AuFeO3 in Pnma; r2SCAN+U; net moment: 0.00 μB/atom
Al2Mg2S5 in P-3m1; r2SCAN+rVV10; net moment: 0.00 μB/atom
HfCeO2N in Pna2_1; r²SCAN; net moment: 0.00 μB/atom
B2O3 in P-4; r2SCANh; net moment: 0.00 μB/atom
HfTi2C2 in R-3m; r²SCAN; net moment: 0.00 μB/atom
Mo2FeNiCa2Sr2O12 in P2_1/c; r²SCAN; net moment: 0.10 μB/atom
Ti2OTe2 in I4/mmm; r²SCAN; net moment: 0.00 μB/atom
BeZnTe2 in I-42d; HSE; net moment: 0.00 μB/atom
Zn4RbSbTe3O16 in P2/m; GGA-PBEsol; net moment: 0.00 μB/atom
Sc4C2SBr in P-6m2; r²SCAN; net moment: 0.00 μB/atom
Sc6BaSe9 in P-31m; r²SCAN; net moment: 0.00 μB/atom
W3HfNiO12 in Pna2_1; HSE; net moment: 0.00 μB/atom